rhombohedral Li2GeMoO6 [R3, no. 146] | HSE | calculated least direct gap 3.79 eV
tetragonal SmAuSb2 [P4/nmm, no. 129] | r²SCAN+rVV10 | formation energy -0.79 eV per atom
monoclinic ZnW2O2S5(100) surface [C2, no. 5], against: water | HSE06, with the vacuum from r²SCAN+rVV10 | ionisation energy by HSE06 7.52 eV | electron affinity by HSE06 5.31 eV
BiAuW2O8 [C2/c], Nb on W's site | the study of a defect (r²SCAN, along one configuration coordinate) | defect's Huang-Rhys factor 19.7
trigonal RbKPtGe(10-10) surface [P3m1, no. 156] | r²SCAN+rVV10 | surface energy 0.30 J/m²
monoclinic TlCuO [C2/m, no. 12] | r²SCAN+rVV10 | volume 19.5 Å³ per atom
CuScSe2 [P3m1] | HSE06+D3 | formation energy -1.32 eV per atom
orthorhombic Ti2Nb2CuZn [Pmma, no. 51] | r²SCAN | formation energy -0.09 eV per atom
trigonal CuCdI3(2-1-12) surface [P-31m, no. 162] | r²SCAN+rVV10 | surface energy 0.22 J/m²
B2 MgPd | r²SCAN | calculated band gap 0.00 eV
cubic Sr2PdPt [Fm-3m, no. 225] | GGA-PBE | formation energy -0.64 eV per atom
rock-salt CdO(100) surface | GGA-PBE | work function 4.84 eV
SrSiF6 [R-3] | r²SCAN | volume 13.7 Å³ per atom
beta-LiPb [Pm-3m], face: (1 0 0) | PET-OMat, on slabs that it relaxed and DFT didn't | mean surface energy of the equilibrium shape, from slabs that a learned potential alone relaxed 0.41 J/m² | share of the equilibrium shape on its main form of face, from slabs that a learned potential alone relaxed 78 % | flatness of the equilibrium shape, from slabs that a learned potential alone relaxed 1 | elongation of the equilibrium shape, from slabs that a learned potential alone relaxed 1 | sphericity of the equilibrium shape, from slabs that a learned potential alone relaxed 0.94 | share of the equilibrium shape on {100}, from slabs that a learned potential alone relaxed 7 %
BN: monolayer hexagonal BN with 3 C added and 1 N removed, structure a7bbf0 | PBEsol | energy from the start -0.16 eV
gate stack of 3.2 nm HfO2 on 1.6 nm SiO2 with isolated Zr dopants in the HfO2 | HSE06 trap levels in a multiphonon trap-assisted tunnelling and Tsu-Esaki device model | log10 of the gate leakage in A/cm² -4.97